## hydroxylated (-111) face of monoclinic-phase HfO2 bearing 2.3 terminal and 2.3 bridging OH groups per square nanometer, O atom (in C4H11O3Si; bonded to C and Si, and to Hf of the surface; one of 2 alike) of the adsorbed product of the step O-Si(OEt)3* + H2O → O-Si(OH)(OEt)2* + EtOH (earlier: Si(OEt)4 binds at O-H and loses OEt as EtOH), θ = 0.76 nm⁻²
HSE06 ΔSCF on r2SCAN+rVV10 geometries results
remark: its lab check passed, but had no case like this; the product may have lower forms
O 1s core-level binding energy (CLBE, from the surface's pre-adsorption vacuum level, aligned to one measured peak): 537.24 eV
XPS chemical shift of O 1s from the substrate component: 2.05 eV